Computed values

crystal & space group & method & result \\
\hline
monoclinic Sn2Au2Sr & P21/m & r²SCAN & unscreened free-electron (Drude) plasma energy 5.10 eV; lowest of the three principal unscreened plasma energies 4.17 eV; lowest plasmon energy 11.86 eV; −ε′/ε″ (633 nm) 0.57; solar-weighted absorptance of an optically thick sample 37 %; daylight transmittance of a 10 nm film 38 % \\
HfAu3 & Pmmn & r²SCAN & unscreened free-electron (Drude) plasma energy 4.76 eV; lowest of the three principal unscreened plasma energies 3.72 eV; lowest plasmon energy 12.64 eV; −ε′/ε″ (633 nm) 0.00; solar-weighted absorptance of an optically thick sample 44 %; daylight transmittance of a 10 nm film 29 % \\
YCu2Sn & P63/mmc & r²SCAN & unscreened free-electron (Drude) plasma energy 4.16 eV; lowest of the three principal unscreened plasma energies 2.83 eV; lowest plasmon energy 13.45 eV; solar-weighted absorptance of an optically thick sample 48 %; daylight transmittance of a 10 nm film 27 %; spectral width of the indefinite-permittivity range 0.00 eV \\
orthorhombic Co2Se & Cmcm & r²SCAN+rVV10 & unscreened free-electron (Drude) plasma energy 3.80 eV; lowest of the three principal unscreened plasma energies 2.21 eV; lowest plasmon energy 18.64 eV; −ε′/ε″ (633 nm) 0.12; solar-weighted absorptance of an optically thick sample 45 %; daylight transmittance of a 10 nm film 25 % \\
monoclinic Al3Zn2Ag7 & P2/m & r²SCAN & unscreened free-electron (Drude) plasma energy 6.40 eV; lowest of the three principal unscreened plasma energies 6.17 eV; lowest plasmon energy 9.66 eV; −ε′/ε″ (633 nm) 1.1; solar-weighted absorptance of an optically thick sample 22 %; daylight transmittance of a 10 nm film 23 % \\
orthorhombic AlNi2 & Pnma & r²SCAN & unscreened free-electron (Drude) plasma energy 4.00 eV; lowest of the three principal unscreened plasma energies 2.68 eV; lowest plasmon energy 18.89 eV; −ε′/ε″ (633 nm) 0.44; solar-weighted absorptance of an optically thick sample 38 %; daylight transmittance of a 10 nm film 30 % \\
V2FeNi & P4/mmm & r²SCAN & unscreened free-electron (Drude) plasma energy 5.05 eV; lowest of the three principal unscreened plasma energies 4.79 eV; lowest plasmon energy 15.44 eV; solar-weighted absorptance of an optically thick sample 40 %; daylight transmittance of a 10 nm film 20 %; spectral width of the indefinite-permittivity range 0.00 eV \\
orthorhombic Zn4Ag4Sr3 & Immm & r²SCAN & unscreened free-electron (Drude) plasma energy 4.51 eV; lowest of the three principal unscreened plasma energies 4.26 eV; lowest plasmon energy 8.54 eV; −ε′/ε″ (633 nm) 1.6; solar-weighted absorptance of an optically thick sample 23 %; daylight transmittance of a 10 nm film 41 % \\
LaYAuGa & F-43m & r²SCAN & unscreened free-electron (Drude) plasma energy 3.25 eV; lowest plasmon energy 12.20 eV; solar-weighted absorptance of an optically thick sample 41 %; daylight transmittance of a 10 nm film 24 %; absorptive part ε_2 of the interband dielectric function averaged from 800 to 2500 nm 39 \\
tetragonal Al5RuZr & P4/mmm & r²SCAN & unscreened free-electron (Drude) plasma energy 5.12 eV; lowest of the three principal unscreened plasma energies 4.81 eV; lowest plasmon energy 17.07 eV; solar-weighted absorptance of an optically thick sample 46 %; daylight transmittance of a 10 nm film 29 %; spectral width of the indefinite-permittivity range 0.00 eV \\
orthorhombic SnSb3 & Pmm2 & r²SCAN+rVV10 & unscreened free-electron (Drude) plasma energy 6.61 eV; lowest of the three principal unscreened plasma energies 4.99 eV; lowest plasmon energy 4.82 eV; above-plasmon transparency window width 0.00 eV; −ε′/ε″ (633 nm) 0.87; solar-weighted absorptance of an optically thick sample 21 % \\
monoclinic Ga2Ag5Mg4 & P2/m & r²SCAN & unscreened free-electron (Drude) plasma energy 5.46 eV; lowest of the three principal unscreened plasma energies 4.95 eV; lowest plasmon energy 9.47 eV; −ε′/ε″ (633 nm) 0.79; solar-weighted absorptance of an optically thick sample 21 %; daylight transmittance of a 10 nm film 17 % \\